At the PBEsol ΔSCF on r²SCAN+rVV10 geometries level, a surface Co atom (bonded to 9 Co, and to W of the adsorbate; 0.1 Å below the adsorbate-free surface's top heavy atom) beside the adsorbed product of the step WCl5 → WCl4* + Cl* on pristine cobalt (0001) substrate (coverage 1.19 per nm²) (remark: its lab check passed, but had no case like this; the program warned about the relaxation's electronic state; the product may have lower forms; about the mean of a spin-split line) shows a Co 2p3/2 binding energy shift relative to the substrate peak of 0.30 eV.